DFT results

NbO2 (niobium dioxide) (space group C2/m), (100)-plane biaxial strain: +1.2%
functional: AM05
density of states within about 0.4 eV of the Fermi level: 0.293 states/eV per atom

InGa2P2Sb (space group P3m1)
functional: PET-OMAD-S (machine-learned potential)
shear modulus (Hill average): 26.38 GPa
Young's modulus (Hill average): 69.12 GPa
elastic constant C11: 91.94 GPa
elastic constant C12: 44.59 GPa
elastic constant C13: 36.96 GPa
elastic constant C33: 128.5 GPa

ScPO4 (scandium phosphate) (space group I-4), (001)-plane biaxial strain: +1.6%
functional: HSEsol
theoretical smallest direct gap: 6.727 eV

Bi4PO4I (space group C2/m), -0.75% biaxial strain in the (001) plane
functional: DFT-PBEsol
longest distance from O to its first shell of neighbours: 2.406 Å
strain normal to the (001) plane: 0.582 %